Simulation summary

Q: What does r2SCAN+rVV10 shifted to the HSE06 gap give for SnBeTl2Te4 [I-42m]?
A: The refractive index at long wavelengths is 3.46, the electronic permittivity is 12.0, the refractive index at 589 nm is 4.28, the birefringence at long wavelengths is 0.252, the birefringence at 589 nm is 1.134 and the onset of direct absorption at 1 per μm is 1.33 eV.

Task: estimate the r2SCAN shifted to the HSE06 gap + SOC result for Tl2RbBr3 [Immm].
Answer: refractive index at long wavelengths 2.02, electronic permittivity 4.07, refractive index at 589 nm 2.12, birefringence at long wavelengths 0.032, birefringence at 589 nm 0.053 and Abbe number 13

Task: estimate the r2SCAN+rVV10 shifted to the HSE06 gap result for AuTlCl2 [R-3m].
Answer: refractive index at long wavelengths 2.03, electronic permittivity 4.10, refractive index at 589 nm 2.11, birefringence at long wavelengths 0.264, birefringence at 589 nm 0.282 and Abbe number 17

Task: estimate the r2SCAN shifted to the HSE06 gap result for RbNaSeO4 [P63].
Answer: refractive index at long wavelengths 1.53, electronic permittivity 2.35, refractive index at 589 nm 1.55, birefringence at long wavelengths 0.008, birefringence at 589 nm 0.009 and Abbe number 56

Q: What does r2SCAN+U shifted to the HSE06 gap give for CrAl2AcO6 [C2/c]?
A: The refractive index at long wavelengths is 1.85, the electronic permittivity is 3.41, the refractive index at 589 nm is 1.87, the birefringence at long wavelengths is 0.034, the birefringence at 589 nm is 0.035 and the Abbe number is 48.

Q: What does r2SCAN+rVV10 shifted to the HSE06 gap give for PtSrH2Cl8 [P-1]?
A: The refractive index at long wavelengths is 1.89, the electronic permittivity is 3.56, the refractive index at 589 nm is 1.95, the birefringence at long wavelengths is 0.095, the birefringence at 589 nm is 0.096 and the Abbe number is 16.

Task: estimate the r2SCAN shifted to the HSE06 gap result for TbP5O14 [P2_1/c].
Answer: refractive index at long wavelengths 1.61, electronic permittivity 2.60, refractive index at 589 nm 1.62, birefringence at long wavelengths 0.023, birefringence at 589 nm 0.024 and Abbe number 81

Q: What does r2SCAN+U shifted to the HSE06 gap give for MnCaNaO4 [Cmcm]?
A: The refractive index at long wavelengths is 1.89, the electronic permittivity is 3.59, the refractive index at 589 nm is 1.95, the birefringence at long wavelengths is 0.064, the birefringence at 589 nm is 0.075 and the Abbe number is 19.

Task: estimate the r2SCAN+rVV10 shifted to the HSE06 gap result for C9H9NO4 [P-1].
Answer: refractive index at long wavelengths 1.74, electronic permittivity 3.04, refractive index at 589 nm 1.79, birefringence at long wavelengths 0.232, birefringence at 589 nm 0.273 and Abbe number 20

Task: estimate the r2SCAN shifted to the HSE06 gap result for NpSc2Li3S6 [C2/m].
Answer: refractive index at long wavelengths 2.54, electronic permittivity 6.44, refractive index at 589 nm 2.88, birefringence at long wavelengths 0.350, birefringence at 589 nm 0.654 and onset of direct absorption at 1 per μm 1.70 eV

Task: estimate the r2SCAN shifted to the HSE06 gap + SOC result for C4H12N2O8SeU [C2/m].
Answer: refractive index at long wavelengths 1.65, electronic permittivity 2.74, refractive index at 589 nm 1.68, birefringence at long wavelengths 0.057, birefringence at 589 nm 0.069 and Abbe number 37

Task: estimate the r2SCAN+rVV10 shifted to the HSE06 gap result for CmSI [R-3m].
Answer: refractive index at long wavelengths 2.29, electronic permittivity 5.26, refractive index at 589 nm 2.40, birefringence at long wavelengths 0.053, birefringence at 589 nm 0.066 and Abbe number 16

Task: estimate the r2SCAN+rVV10 shifted to the HSE06 gap result for As2TeSe2 [R-3m].
Answer: refractive index at long wavelengths 6.21, electronic permittivity 38.6, refractive index at 589 nm 6.80, birefringence at long wavelengths 0.579, birefringence at 589 nm 1.112 and onset of direct absorption at 1 per μm 0.64 eV

Q: What does r2SCAN+rVV10 shifted to the HSE06 gap give for LiSnN3H6 [P2_1/c]?
A: The refractive index at long wavelengths is 1.84, the electronic permittivity is 3.38, the refractive index at 589 nm is 1.91, the birefringence at long wavelengths is 0.030, the birefringence at 589 nm is 0.044 and the Abbe number is 15.

Task: estimate the r2SCAN shifted to the HSE06 gap result for Yb4OCl6 [P6_3mc].
Answer: refractive index at long wavelengths 1.94, electronic permittivity 3.76, refractive index at 589 nm 2.00, birefringence at long wavelengths 0.029, birefringence at 589 nm 0.036 and Abbe number 18

Q: What does r2SCAN+rVV10 shifted to the HSE06 gap give for Pa2SCl8 [C2/m]?
A: The refractive index at long wavelengths is 1.97, the electronic permittivity is 3.90, the refractive index at 589 nm is 2.18, the birefringence at long wavelengths is 0.252, the birefringence at 589 nm is 0.532 and the onset of direct absorption at 1 per μm is 2.67 eV.

Q: What does r2SCAN shifted to the HSE06 gap give for Zn2(BO3)(OH) [P21]?
A: The refractive index at long wavelengths is 1.61, the electronic permittivity is 2.59, the refractive index at 589 nm is 1.62, the birefringence at long wavelengths is 0.079, the birefringence at 589 nm is 0.082 and the Abbe number is 56.

Q: What does r2SCAN+rVV10 shifted to the HSE06 gap give for Ba2ZnGeO [P21/m]?
A: The refractive index at long wavelengths is 3.42, the electronic permittivity is 11.7, the refractive index at 589 nm is 3.02, the birefringence at long wavelengths is 1.083, the birefringence at 589 nm is 0.102 and the onset of direct absorption at 1 per μm is 0.76 eV.

Task: estimate the r2SCAN+rVV10 shifted to the HSE06 gap result for PuK2S3 [C2/m].
Answer: refractive index at long wavelengths 2.29, electronic permittivity 5.24, refractive index at 589 nm 2.63, birefringence at long wavelengths 0.296, birefringence at 589 nm 0.603 and onset of direct absorption at 1 per μm 1.81 eV

Task: estimate the r2SCAN+rVV10 shifted to the HSE06 gap result for CsCd2Zn2As3 [P4mm].
Answer: refractive index at long wavelengths 3.29, electronic permittivity 10.8, refractive index at 589 nm 3.89, birefringence at long wavelengths 0.141, birefringence at 589 nm 0.162 and onset of direct absorption at 1 per μm 1.39 eV

Task: estimate the r2SCAN+rVV10 shifted to the HSE06 gap result for HgGdRbSe3 [Cmcm].
Answer: refractive index at long wavelengths 2.46, electronic permittivity 6.05, refractive index at 589 nm 2.70, birefringence at long wavelengths 0.193, birefringence at 589 nm 0.261 and onset of direct absorption at 1 per μm 2.34 eV

Task: estimate the r2SCAN shifted to the HSE06 gap result for LiRbSO4 [P2_1/c].
Answer: refractive index at long wavelengths 1.52, electronic permittivity 2.30, refractive index at 589 nm 1.53, birefringence at long wavelengths 0.005, birefringence at 589 nm 0.005 and Abbe number 86

Q: What does r2SCAN+U shifted to the HSE06 gap give for BaIn2UBr8 [P2/m]?
A: The refractive index at long wavelengths is 1.89, the electronic permittivity is 3.58, the refractive index at 589 nm is 2.00, the birefringence at long wavelengths is 0.102, the birefringence at 589 nm is 0.177 and the onset of direct absorption at 1 per μm is 2.32 eV.

Task: estimate the r2SCAN+rVV10 shifted to the HSE06 gap result for RbAu2PS4 [I222].
Answer: refractive index at long wavelengths 2.35, electronic permittivity 5.53, refractive index at 589 nm 2.49, birefringence at long wavelengths 0.181, birefringence at 589 nm 0.190 and onset of direct absorption at 1 per μm 2.91 eV